First-principles data

SCAN predicts that neutral V_O (site 1 of 4) in monoclinic La1 Nb1 O4 (space group P2_1) (pure-element reservoirs, 24-atom supercell) (remark: doubtful: it includes the strain energy of another functional's geometry) has a ΔE_f of 6.01 eV.

HSE06 gives a neutral N interstitial in Ta3Ni (space group Pm-3n) (32-atom cell, Ni-rich) (remark: doubtful: it includes the strain energy of another functional's geometry) a ΔE_f of -0.56 eV.

r2SCAN gives neutral Sn_Co in tetragonal Co1 La5 Sn1 (space group P4/mmm) (28 atoms/cell) a mean radial displacement of the defect's first coordination shell (positive outward) of 0.249 angstrom and a maximum atomic displacement in the host lattice of 0.459 angstrom.

PBEsol predicts that a rhombohedral Co1 Fe6(0001) slab (space group R-3m) (17.0 Å thin film) has a specific surface energy of 3.17 J m⁻².

DD-RSH-CAM gives rhombohedral Ba2 La1 O6 Ta1 (space group R-3) a calculated max. energy gap near E_F of 6.270 eV and a calculated E_LUMO − E_HOMO of 6.270 eV.

r²SCAN+rVV10+SOC gives Sb_Te (next to 4 Tl and 2 Zr) in monoclinic Te4 Tl4 Zr1 (space group C2/m) (1 in every 12 substituted) (remark: doubtful: it includes the strain energy of another functional's geometry) a substitution energy E_sub of 1.25 eV.

rev-vdW-DF2 predicts that neutral Pd_Te (4-fold site) in rhombohedral Pd3 Te8 (space group R-3) (33-atom host supercell, Pd-rich regime) (remark: doubtful: it includes the strain energy of another functional's geometry) has a ΔE_f of 0.94 eV.

r²SCAN+SOC predicts that orthorhombic Ni1 Pt2 Ta1 (space group Pmmn) has a DOS within ~0.4 eV of E_F of 0.537 states/eV per atom.

WC predicts that tetragonal Ba2 In3 Sn1 Zn4 (space group P-4m2) has a DOS within ~0.4 eV of E_F of 0.411 states/eV per atom.

r2SCAN gives an orthorhombic C1 Fe2(010) slab (space group Pbcm) (7.3 Å thin film) a magnetic moment of 1.41 μ_B/atom.

r²SCAN+rVV10 predicts that a neutral Ni vacancy (next to 2 Mo and 10 Ni) in MoNi8 (space group I4/mmm) (27-atom cell) has a DOS within ~0.4 eV of E_F of 1.178 states/eV per atom.

r2SCAN predicts that a film with its surfaces parallel to the (100) planes of O2 Rb1 (roughly 10 Å in thickness, outermost Rb sites occupied by Ba) has a DOS within ~0.2 eV of E_F of 1.821 states/eV per atom.

PBEsol+DMFT predicts that rhombohedral Co3 Ni1 Ti2 (space group R-3m) has a largest long-lived d-shell local moment in the paramagnetic state of 0.252 μ_B and a largest instantaneous d-electron local moment of 1.638 μ_B.

HSE06 gives the (001) surface of ZrRuIn (space group Cmcm) (11.0 Å film) a work function φ of 3.92 eV.

SG4 gives a β-SrCN2(11-20) slab (5.9 Å thin film) an E_vac − E_CBM of 1.33 eV.

HSE12s predicts that a cubic Cr4 S8 Sn1(001) slab (space group F-43m) (10.0 Å thin film) has an E_vac − E_VBM of 6.21 eV.

r2SCAN gives an orthorhombic Al1 Fe1(110) slab (space group Imma) (9.6 Å thin film) a specific surface energy of 2.11 J m⁻².

r2SCAN gives neutral Sr_i in trigonal Ca1 Sn1 Sr1 (space group P31m) (pure-element reservoirs, 27-atom supercell) (remark: doubtful) a ΔE_f of 3.07 eV.

PET-OMAD-S (machine-learned potential) predicts that La_W in orthorhombic Al1 O4 W1 (space group Cmmm) (1 in every 4 substituted) has a substitution energy E_sub of 0.53 eV.

r2SCAN predicts that Zn_Si in tetragonal Ni2 Si2 Zr1 (space group I4/mmm) (1 in every 10 substituted) has a substitution energy E_sub of 1.63 eV.

HSE06 predicts that tetragonal Si1 Ti1 Zr1 (space group P4/nmm) has a calculated electronic band gap of 0.00 eV.

r2SCAN gives a tetragonal Te4 Zr5(101) slab (space group I4/m) (14.3 Å thin film) a DOS within ~0.2 eV of E_F of 0.706 states/eV per atom.

r2SCAN predicts that S substituting for As (site 4 of 4) in Al4As3Sb (space group Cm) (16.7% S) has a lattice parameter a of 13.34 angstrom, a b of 8.112 angstrom, a c-axis length of 9.822 angstrom, a ⟨d_NN⟩ (dopant site, 4-fold coordination) of 2.493 angstrom and a lattice volume change on a per-atom basis of -0.703 %.

PBEsol predicts that rhombohedral ordered Zn0.75Cd0.25O2 (space group R-3) has a m_e* of 1.36 m_0.